{"formula": "aqueous [YF2(H2O)6]⁺", "case": "dodecahedral, singlet", "xc": "ωB97M-V/SMD//B3LYP-D4 with no outer waters", "bond order between yttrium and fluorine from Wiberg analysis": 0.57, "smallest WBI between Y and a coordinated water molecule": 0.24, "greatest Y–Ow Wiberg index among the water ligands": 0.27}